Computed values

Task: estimate the PBE+D4 result for an ordered InP$_{0.5}$Sb$_{0.5}$(11$\bar{2}$0) slab in #166 (4.0-Å-thick slab) (remark: doubtful).
Answer: density of states within about 0.2 eV of the Fermi energy 0.281 states/eV per atom

Task: estimate the GFN1-xTB (tight binding) result for PbSnSi$_{4}$Ge$_{6}$ in #1.
Answer: G$_{H}$ 32.18 GPa, E$_{VRH}$ 83.69 GPa and highest zone-center phonon frequency of the computed cell 399.2 1/cm

Q: What does PET-MAD-S 1.6 (machine-learned potential) give for TlBiSeTe in R3m?
A: The lowest zone-centre optic mode frequency (negative when imaginary) is 39.76 1/cm.

Task: estimate the DFT (PBEsol) result for Mn substituting for Cu in chalcopyrite CuGaSe2 in I-42d (under -1.6% of biaxial strain in the (001) plane, 1 in 8).
Answer: unit-cell parameter a 5.486 Å, c-axis lattice parameter 11.47 Å, average distance from the dopant site to its 4 nearest neighbors 2.423 Å and ΔV/V (per-atom volumes) 0.968 %

Q: What does r2SCAN+D4 give for the (100) surface of HgZn4Se4Te in Imm2 (8.4 Å film) (remark: doubtful: it includes the strain energy of another functional's geometry)?
A: The surface energy is 0.41 J m-2.

Q: What does r2SCAN meta-GGA give for a neutral Ir-on-Si antisite (5-fold site) in LaIrSi3 in I4mm (25-atom cell)?
A: The density of states within about 0.4 eV of the Fermi energy is 0.324 states/eV per atom.

Q: What does RPBE give for Bi incorporated on the Sn sublattice (Bi$_{Sn}$) (site 1 of 2) in Sn$_{2}$Ag$_{3}$Au$_{3}$ in #187 (16.7% Bi doping) (remark: doubtful)?
A: The density of states within about 0.4 eV of the Fermi energy is 0.310 states/eV per atom.

Task: estimate the PET-MAD-S 1.6 (machine-learned potential) result for Si substituting for Ge in BeGeAs2 in R3m (1 in 7).
Answer: substitution energy E$_{sub}$ -0.24 eV